Calculated properties

formula & symmetry & functional & volume [A^3/atom] \\
\hline
orthorhombic Hf₃Ir₅ & No. 65 & r²SCAN & 16.4 \\